First-principles data

| Compound | Space group | Theory | Result |
|---|---|---|---|
| cubic MgAl2Te4 | Fd-3m, #227 | r2SCAN+rVV10 | lowest optical vibration at Γ 60 cm⁻¹; highest vibration at Γ, with the longitudinal shift 318 cm⁻¹ |
| rhombohedral LuAlF6 | R-3, #148 | r2SCAN+rVV10 | lowest optical vibration at Γ 131 cm⁻¹; highest vibration at Γ, with the longitudinal shift 722 cm⁻¹ |
| orthorhombic Na2LiI3 | Cmc21, #36 | r2SCAN+rVV10 | lowest optical vibration at Γ 23 cm⁻¹; highest vibration at Γ, with the longitudinal shift 310 cm⁻¹; mean frequency of the polar vibrations 117 cm⁻¹ |
| tetragonal LaPt2CdIn | I-4m2, #119 | GGA-PBEsol | lowest optical vibration at Γ 57 cm⁻¹; highest vibration at Γ, without the longitudinal shift 165 cm⁻¹; frequency of La in step with its own copies 74 cm⁻¹ |
| monoclinic NaB2F7 | C2/c, #15 | r2SCAN+rVV10 | lowest optical vibration at Γ 30 cm⁻¹; highest vibration at Γ, with the longitudinal shift 1307 cm⁻¹ |
| orthorhombic BiThO3(IO3) | Pca21, #29 | r2SCAN+D4 | lowest optical vibration at Γ 19 cm⁻¹; highest vibration at Γ, with the longitudinal shift 781 cm⁻¹; least principal static permittivity 18.33 |
| orthorhombic Ca2CdP2 | Cmc21, #36 | r2SCAN+rVV10 | lowest optical vibration at Γ 85 cm⁻¹; highest vibration at Γ, with the longitudinal shift 347 cm⁻¹; mean frequency of the polar vibrations 184 cm⁻¹ |
| MgSnF6 | R-3 | r2SCAN+rVV10 | lowest optical vibration at Γ 135 cm⁻¹; highest vibration at Γ, with the longitudinal shift 671 cm⁻¹ |
| monoclinic NaAl2Se3I | Cm, #8 | r2SCAN+rVV10 | lowest optical vibration at Γ 28 cm⁻¹; highest vibration at Γ, with the longitudinal shift 428 cm⁻¹; mean frequency of the polar vibrations 85 cm⁻¹ |
| monoclinic PbGeS3 | P21, #4 | r2SCAN+rVV10 | lowest optical vibration at Γ 40 cm⁻¹; top vibration frequency 445 cm⁻¹ |
| Pd2CuH2 | I4/mmm | r2SCAN meta-GGA | lowest optical vibration at Γ 88 cm⁻¹; highest vibration at Γ, without the longitudinal shift 706 cm⁻¹ |
| tetragonal Rb2PdI6 | I4/mmm, #139 | r2SCAN+rVV10 | lowest optical vibration at Γ 24 cm⁻¹; highest vibration at Γ, with the longitudinal shift 211 cm⁻¹ |
| alpha-SnS | - | r2SCAN+rVV10 | lowest optical vibration at Γ 42 cm⁻¹; highest vibration at Γ, with the longitudinal shift 292 cm⁻¹; mean frequency of the polar vibrations 165 cm⁻¹ |
| Be2AlF7 | R-3 | r2SCAN+rVV10 | lowest optical vibration at Γ 120 cm⁻¹; highest vibration at Γ, with the longitudinal shift 983 cm⁻¹ |
| orthorhombic Rb2PtS2 | Immm, #71 | r2SCAN+rVV10 | lowest optical vibration at Γ 64 cm⁻¹; highest vibration at Γ, with the longitudinal shift 353 cm⁻¹ |
| trigonal GeAsTe2I | P3m1, #156 | r2SCAN+rVV10 | lowest optical vibration at Γ -8 cm⁻¹; highest vibration at Γ, with the longitudinal shift 199 cm⁻¹ |
| monoclinic AuC4N3 | P21/m, #11 | r2SCAN+D4 | lowest optical vibration at Γ 21 cm⁻¹; highest vibration at Γ, with the longitudinal shift 2334 cm⁻¹ |
| monoclinic Pb2SnIF5 | Cm, #8 | r2SCAN+rVV10 | lowest optical vibration at Γ 38 cm⁻¹; highest vibration at Γ, with the longitudinal shift 396 cm⁻¹; least principal static permittivity 15.95 |
| monoclinic HgTeO3 | P21, #4 | r2SCAN+rVV10 | lowest optical vibration at Γ 30 cm⁻¹; highest vibration at Γ, with the longitudinal shift 782 cm⁻¹; least principal static permittivity 14.53 |
| chalcopyrite ZnGeAs2 | I-42d, #122 | r2SCAN+rVV10 | lowest optical vibration at Γ 72 cm⁻¹; highest vibration at Γ, with the longitudinal shift 286 cm⁻¹ |
| monoclinic GaS | C2/m, #12 | r2SCAN+rVV10 | lowest optical vibration at Γ 89 cm⁻¹; highest vibration at Γ, with the longitudinal shift 370 cm⁻¹ |
| monoclinic KSbTe2 | C2/c, #15 | r2SCAN+rVV10 | lowest optical vibration at Γ 27 cm⁻¹; highest vibration at Γ, with the longitudinal shift 178 cm⁻¹ |
| trigonal K8Li6Be6GeF30 | P3, #143 | r2SCAN+rVV10 | lowest optical vibration at Γ -23 cm⁻¹; highest vibration at Γ, with the longitudinal shift 897 cm⁻¹ |
| rhombohedral Na2BeF4 | R-3, #148 | r2SCAN+rVV10 | lowest optical vibration at Γ 51 cm⁻¹; highest vibration at Γ, with the longitudinal shift 925 cm⁻¹ |
| rhombohedral Li7F | R-3m, #166 | r2SCAN+rVV10 | lowest optical vibration at Γ 18 cm⁻¹; highest vibration at Γ, without the longitudinal shift 527 cm⁻¹ |
| monoclinic As4Te3S3 | Pc, #7 | r2SCAN+rVV10 | lowest optical vibration at Γ 23 cm⁻¹; highest vibration at Γ, with the longitudinal shift 368 cm⁻¹ |
| orthorhombic Pb5Bi2O4F8 | Imm2, #44 | r2SCAN+rVV10 | lowest optical vibration at Γ 23 cm⁻¹; highest vibration at Γ, with the longitudinal shift 500 cm⁻¹; least principal static permittivity 19.13 |
| rhombohedral AgBiO2 | R-3m, #166 | HSE06 hybrid DFT | lowest optical vibration at Γ -48 cm⁻¹; highest vibration at Γ, without the longitudinal shift 554 cm⁻¹ |
| rhombohedral CdCl2 | R-3m, #166 | r2SCAN+rVV10 | lowest optical vibration at Γ 136 cm⁻¹; highest vibration at Γ, with the longitudinal shift 238 cm⁻¹ |
| tetragonal Sr4As2O | I4/mmm, #139 | r2SCAN+rVV10 | lowest optical vibration at Γ 61 cm⁻¹; highest vibration at Γ, with the longitudinal shift 404 cm⁻¹; mean frequency of the polar vibrations 72 cm⁻¹ |
| orthorhombic WTe2O7 | Pmn21, #31 | r2SCAN+D4 | lowest optical vibration at Γ 41 cm⁻¹; highest vibration at Γ, with the longitudinal shift 946 cm⁻¹; least principal static permittivity 15.22 |
| KBiS2 | R-3m | r2SCAN+rVV10 | lowest optical vibration at Γ 66 cm⁻¹; highest vibration at Γ, with the longitudinal shift 277 cm⁻¹; mean frequency of the polar vibrations 76 cm⁻¹ |